First-principles data

Compound, Symmetry, Method, Electron density of states mass [m_e], Effective density of conduction states at 300 K [per cm³], Distance to the next conduction band of its spin [eV], Hole mass [m_e], Hole density of states mass [m_e], Effective density of valence states at 300 K [per cm³]
AcMnO2S, Cmcm, DFT-r2SCAN, 7.8, 5.5e+20, 0.00, 3.1, 6.2, 3.9e+20